DFT results

Crystal, Case, Method, Remark, IR intensity per cell with the field normal to the surface [km/mol]
Si(110) slab with H atoms on the remaining surface sites, "band of the bend of SiH bonded to Ge and two Si (2 modes per cell) at the reacting site before the step SiH2Cl* → SiH* + HCl(g) (at two bonded surface atoms (Ge-SiH2Cl and Ge-H)), in-plane cell area of 1.3 nm²", rev-vdW-DF2, not checked against measurements, 1.5
a-SiO2 with 4.1 surface OH sites per nm², "band of the scissor of CH2 bonded to C and N (mixed with the antisymmetric deformation of CH3 bonded to N; antisymmetric deformation of CH3 bonded to C; the lower in wavenumber of 2 such; one mode per cell) at the reacting site after the step O-H* + Hf(NEtMe)4 → O-Hf(NEtMe)3* + HNEtMe, in-plane cell area of 1.5 nm²", r2SCAN+rVV10, "not checked against measurements; one small patch, and a learned potential made the glass; the product may have lower forms", 1.8
otherwise H-covered Ge(110), "band of the rock of SiH3 bonded to Ge (2 modes per cell) at the reacting site after the step SiH4(g) → SiH3* + H* (at two bonded surface atoms (bare Ge and bare Ge)), 1.4 nm² cell", rev-vdW-DF2, not checked against measurements; the product may have lower forms, 1.2
β-Si3N4(0001) with 6.0 NH2 and 6.0 NH per nm², "band of the antisymmetric deformation of CH3 bonded to Si (6 modes per cell) at the reacting site after the step N-H* + SiMe3Cl → N-SiMe3* + HCl, 1.5 nm² cell", rev-vdW-DF2, not checked against measurements; the product may have lower forms, 5.2